## Mo3S4Se2 (space group Cm), at 2 GPa
HSE06+D3 results
lattice constant a: 15.24 Å
lattice constant b: 3.163 Å
lattice constant c: 7.105 Å
density: 6.016 g/cm³
mean distance to the nearest neighbour: 2.401 Å
shortest distance from Se to its first shell of neighbours: 2.493 Å

## trigonal C5MoSi2Ti2 (space group P3m1)
PBEsol+SOC results
density of states within about 0.2 eV of the Fermi level: 0.395 states/eV per atom

## monoclinic FeNi6Pt2 (space group C2/m)
EAM (force field) results
remark: without LO-TO splitting
top optical phonon: 290 cm-1

## trigonal O6TaTi2 (space group P-31c)
HSE06 hybrid DFT results
net moment: 0.1 μB/atom

## orthorhombic KLaO6Ti2 (space group Amm2)
BLYP results
mean electron mass: 0.62 m_e

## monoclinic C5Si4Sn (space group Cm)
HSE06@PBE results
calculated smallest direct gap: 2.230 eV

## tetragonal Au4Ba2GaZn3 (space group P-4m2), +1.5% isotropic strain within the (001) plane
GGA-PBEsol results
volume: 22 Å³/atom

## orthorhombic Cu3Ga2Ni3 (space group Pmmm)
AM05 results
density of states within about 0.2 eV of the Fermi level: 0.356 states/eV per atom